Computed values

r²SCAN gives orthorhombic LaYS3 in Pnma a highest longitudinal-optic (LO) polar mode frequency of 333 cm⁻¹.
r²SCAN gives Y2AgBiO6 in R3 a highest longitudinal-optic (LO) polar mode frequency of 595 cm⁻¹.
r²SCAN predicts that cubic RhPSe in P213 has a highest longitudinal-optic (LO) polar mode frequency of 408 cm⁻¹.
r2SCAN and r2SCAN+rVV10 predicts that BaIn2Te2S2 in Cccm has a highest longitudinal-optic (LO) polar mode frequency of 311 cm⁻¹.
r2SCAN and HSE06 gives monoclinic Sr2Cu(PO4)2 in C2/m a highest longitudinal-optic (LO) polar mode frequency of 1170 cm⁻¹.
r2SCAN+U and HSE06 predicts that monoclinic Y3VO5(OH)3 in P21/m has a highest longitudinal-optic (LO) polar mode frequency of 3762 cm⁻¹.
r²SCAN predicts that half-Heusler TiIrSb has a highest longitudinal-optic (LO) polar mode frequency of 264 cm⁻¹.
r2SCAN and r2SCAN+rVV10 gives rhombohedral SiP2Se6 in R3 a highest longitudinal-optic (LO) polar mode frequency of 496 cm⁻¹.